Computed values

| Crystal | Symmetry | System | Theory | DOS within ~0.2 eV of E_F [states/eV per atom] |
|---|---|---|---|---|
| rock-salt zirconium mononitride | Fm-3m, #225 | (110) surface plane, 6.5 Å film | PBEsol | 0.488 |